Calculated properties

- dimerized Si(100) (2×1) with a single H chemisorbed on every dimer atom, one impact of a neutral 5 eV H atom, incident along the surface normal, aim point 0.1 Å from the topmost Si, trajectory 0.58 Å from H (1.4 Å above the top) and 0.10 Å from a top Si, T = 0 K, depth measured down from the topmost host atom (negative above): r2SCAN molecular dynamics (remark: the total energy wasn't well conserved; one trajectory, not a mean) ΔPE at 85 fs 1.31 eV, ΔPE at 205.3 fs 2.58 eV
- α-cristobalite SiO2(101) with 4.9 single silanols per nm², after adding 2.5 HCl per nm², one impact of a neutral 25 eV Ar atom, incident along the normal, aimed at a point 0.1 Å from the highest Si atom, on a line that passes 1.16 Å from H 0.5 Å above the top and 0.81 Å from O 0.1 Å below the top, slab at 0 K, depths below the host's highest atom, negative above it: r2SCAN molecular dynamics (remark: the total energy wasn't well conserved; one trajectory, not a mean) ΔPE at 34.6 fs 4.07 eV, ΔPE at 44.6 fs 8.38 eV, ΔPE at 97.8 fs 13.65 eV, ΔPE at 158 fs 9.96 eV, ΔPE at 242.2 fs 7.89 eV, ΔPE at 305.1 fs 5.21 eV
- originally bare monoclinic HfO2(-111) on which O has been replaced by 2 Cl at 5.3 per nm², recoil ejection of HfCl2 from the surface, one trajectory at a recoil energy of 19.99 eV, collective outward-normal kick to HfCl2 including bridging ligands, 4 Hf-O and 2 Cl-Hf surface bonds, Hf 5.73 Å below the highest atom, 1.31 nm² cell, 0 K: r2SCAN molecular dynamics (remark: may be off, as the trajectory didn't conserve energy well) ΔPE at 14.58 fs 2.44 eV, ΔPE at 29.61 fs 5.03 eV, ΔPE at 45.84 fs 6.49 eV, ΔPE at 63.32 fs 8.44 eV, ΔPE at 81.05 fs 9.32 eV, ΔPE at 105.89 fs 10.31 eV
- initially clean MgO(100) in which O is replaced by 2 F, 5.7 per square nanometre, recoil ejection of MgF from the surface, single trajectory, E_recoil = 16.85 eV, MgF with its bridging ligands kicked collectively along the outward normal, 1 Mg–O + 3 Mg–F + 2 F–Mg bonds to the surface, Mg depth 0.16 Å below the top atom, cell area 1.41 nm², 0 K: r2SCAN molecular dynamics ΔPE at 50.87 fs 7.85 eV, ΔPE at 61.46 fs 8.74 eV, ΔPE at 73.65 fs 9.50 eV, ΔPE at 89.45 fs 9.90 eV, ΔPE at 108.72 fs 10.67 eV, ΔPE at 131.62 fs 11.61 eV
- clean Cu(111), one impact of a neutral 25 eV O atom, θ = 0° from the surface normal, impact parameters b_1 = 0.71 Å and b_2 = 1.90 Å (both top-layer Cu), T_slab = 0 K, depth = 0 at the topmost host atom, negative above: r2SCAN molecular dynamics (remark: the total energy wasn't well conserved; one trajectory, not a mean) ΔPE at 20.6 fs 3.06 eV, ΔPE at 26 fs 0.25 eV, ΔPE at 30.9 fs -0.74 eV, ΔPE at 36 fs 2.42 eV, ΔPE at 46.4 fs 5.41 eV, ΔPE at 51.9 fs 7.00 eV
- bare Au(100), recoil ejection of Au from the surface, kick along the outward normal to the Au atom, which has 8 Au-Au bonds to the surface and is outermost, 1.35 nm² cell at 0 K, one trajectory after a recoil of 4.465 eV: r2SCAN molecular dynamics ΔPE at 262.35 fs 3.88 eV, ΔPE at 346.35 fs 4.00 eV
- bare TiN(100), one impact of a neutral 25 eV Kr atom, incident along the normal, aimed at a point 0.1 Å from the highest Ti atom, on a line that passes 0.10 Å from Ti 0.2 Å below the top and 0.10 Å from N 2.2 Å below the top, slab at 0 K, depths below the host's highest atom, negative above it: r2SCAN molecular dynamics (remark: one trajectory, not a mean) ΔPE at 77.2 fs 17.48 eV, ΔPE at 110.7 fs 10.40 eV, ΔPE at 131.1 fs 9.53 eV, ΔPE at 148 fs 6.88 eV, ΔPE at 185.3 fs 8.30 eV, ΔPE at 202.2 fs 7.88 eV
- GaN (10-10) bearing one NH2 on every topmost Ga atom and one H on every topmost N atom, recoil ejection of Ga(NH2) from the surface, Ga(NH2) launched as a whole with 12.65 eV along the outward normal, its Ga having 3 bonds to surface N and lying 2.47 Å below the outermost atom, 0.99 nm² surface cell, T = 0 K, single trajectory: r2SCAN molecular dynamics (remark: may be off, as the trajectory didn't conserve energy well) ΔPE at 10.3 fs 1.38 eV, ΔPE at 20.8 fs 3.72 eV, ΔPE at 32.8 fs 6.12 eV, ΔPE at 47.8 fs 7.62 eV, ΔPE at 68.8 fs 8.92 eV, ΔPE at 97.3 fs 8.75 eV
- clean Mo(110), one impact of a neutral 25 eV Ne atom, impact along the surface normal, target point offset 0.1 Å from the highest Mo, initial lateral distances 0.10 Å to top Mo and 1.47 Å to subsurface Mo (2.1 Å deep), substrate temperature 0 K, depths referenced to the highest host atom, positive inward: r2SCAN molecular dynamics (remark: one trajectory, not a mean) ΔPE at 0.8 fs -0.02 eV, ΔPE at 5 fs 0.00 eV, ΔPE at 9.3 fs 0.20 eV, ΔPE at 13.5 fs 2.68 eV, ΔPE at 18.4 fs 21.02 eV, ΔPE at 22.1 fs 7.25 eV
- monolayer of MoS2, one impact of a neutral 25 eV Ne atom, incident along the normal, aimed at a point 0.1 Å from the highest Mo atom, on a line that passes 1.77 Å from S at the top and 1.80 Å from S at the top, slab at 0 K, depths below the host's highest atom, negative above it: r2SCAN molecular dynamics (remark: one trajectory, not a mean) ΔPE at 32.2 fs 8.69 eV, ΔPE at 40.3 fs 9.69 eV, ΔPE at 47.9 fs 10.74 eV, ΔPE at 55.2 fs 11.14 eV, ΔPE at 98.4 fs 11.07 eV, ΔPE at 685.4 fs 7.53 eV
- initially bare W(110), then modified (added F: 7.1 per nm²), recoil ejection of WF from the surface, kick along the outward normal to the group WF as a whole with ligands that it shared with its neighbours, which has 10 W-W, 1 W-F and 1 F-W bonds to the surface and whose W lies 1.55 Å below the highest atom, 0.85 nm² cell at 0 K, one trajectory after a recoil of 11.99 eV: r2SCAN molecular dynamics ΔPE at 16.02 fs 1.34 eV, ΔPE at 33.33 fs 3.21 eV, ΔPE at 51.21 fs 4.80 eV, ΔPE at 74.23 fs 6.23 eV, ΔPE at 100.27 fs 7.39 eV, ΔPE at 134.67 fs 8.64 eV
- reconstructed bare β-Si3N4(0001), one impact of a neutral 25 eV H atom, incident at 90° to the surface plane, undeflected path 1.78 Å from N and 0.46 Å from Si, respectively 0.8 and 1.9 Å beneath the highest host atom, depth positive below that atom, target temperature 0 K: r2SCAN molecular dynamics (remark: one trajectory, not a mean) ΔPE at 65.4 fs 0.77 eV